DFT results

1. HgGe2S2 (11-20) (R-3m, no. 166), 5.4 Å film: PBEsol surface energy 0.32 J/m2
2. Zr3S3Se2Te (P3m1, no. 156), P_Se defect (site 2 of 2), 12.5% P: r2SCAN+SOC density of states within about 0.4 eV of the Fermi level 0.137 states/eV per atom
3. Sn3Sb2As (I4/mmm, no. 139), V_Sb^0 defect, 30-atom cell, from the pure elements: SevenNet-0 (machine-learned potential) defect formation energy 0.32 eV
4. ZrTeSe4 (C2/m, no. 12), freestanding sheet, 1 layer: r2SCAN+D3(BJ) electron affinity 4.69 eV
5. Mg2Au4AgAl (R-3m), neutral Mg vacancy, 32-atom cell, from the pure elements: HSE06 (remark: doubtful: it includes the strain energy of another functional's geometry) defect formation energy 1.47 eV
6. Mg3HfZr12 (P4/mmm): r2SCAN+rVV10 density of states within about 0.4 eV of the Fermi level 1.050 states/eV per atom
7. Zr5Se4 (I4/m): HSE06 calculated band gap 0.00 eV
8. strontium calcium gallium oxide (SrCaGa4O8) (Imm2, no. 44), F_i^0 defect, 28-atom cell: r2SCAN net spin moment of the cell 1 μB, largest spin moment on one atom 0.696 μB
9. Cs2TiBr5I (I4mm), neutral Ti vacancy, 36-atom cell, from the pure elements: LDA (remark: doubtful: it includes the strain energy of another functional's geometry) defect formation energy 5.81 eV
10. zirconium vanadium carbide (ZrV3C4) (R-3m, no. 166), N_C defect (next to 6 V), 1 in 16: PBEsol+DMFT largest lasting moment of a d shell in the paramagnet 0.172 μB, largest instantaneous moment of a d shell 1.746 μB
11. CaSc2In9 intermetallic (P4/mmm, no. 123), V_In^0 defect (site 2 of 4), 24-atom cell, from the pure elements: r2SCAN (remark: doubtful) defect formation energy 0.85 eV
12. CsCuF3 (I4/mcm): r2SCAN lattice constant a 6.472 Å, lattice constant c 7.841 Å, density 5.125 g/cm³, mean distance to the nearest neighbour 2.105 Å, shortest distance between two atoms 1.839 Å